{"formula": "zinc-blende GaAs", "sg": "F-43m, cubic", "case": "complex formed by a Si-on-As substitution and a Si-on-As substitution, charge -1, spin 1/2, about C2v symmetry, nucleus: As with 4 Ga at 2.44 to 2.48 Å, 4.01 Å from the atom with the most spin, mean of 4 alike", "xc": "r2SCAN on HSE06 geometries", "remark": "probably depends on the cell's size; the isotropic part lacks core polarization; in a test radical the isotropic part was over 25% off the all-electron value", "Fermi contact hyperfine constant of ⁷⁵As [MHz]": 5.23, "⁷⁵As anisotropic hyperfine constant b (A∥ = a + 2b) [MHz]": 6.45}